With PBEsol, we obtain for the band of the bend of SiH bonded to three C (8 modes per cell) at the reacting site before the step Si-H* + SiMe3(NMe2) → Si-SiMe3* + HNMe2 on H-terminated 4H-SiC(0001) (one H per surface Si atom) (in-plane cell area of 1.0 nm²) (remark: not checked against measurements) an infrared intensity (per cell, field normal to the surface) of 0.0 km/mol.

Calculations on gadolinium substituted on the zirconium site at the 180° domain wall on (100) in ferroelectric Pca2_1 ZrO2 (with the tetragonal pattern reversed and the polar layers in register, charge -1, defect at (0, 0, 0) of the non-polar parent's cell, one defect per 51 Å² of wall) with r2SCAN+rVV10 yield a shortest bond of Gd (at its best place at the wall) of 2.18 Å, a Bader charge of Gd (at its best place at the wall) of 2.20 e, a shortest bond of Gd (in its preferred domain) of 2.18 Å and a Bader charge of Gd (in its preferred domain) of 2.20 e.